Simulation summary

Zr$_{2}$AgCu [P4/mmm] by r2SCAN+SOC → formation energy per atom -0.04 eV per atom
Sn$_{2}$GeS$_{3}$Se$_{3}$ [P3m1] by r2SCAN+D3(BJ)-ATM → hole effective mass m$_{h}$* harmonically averaged over directions 0.630 m_0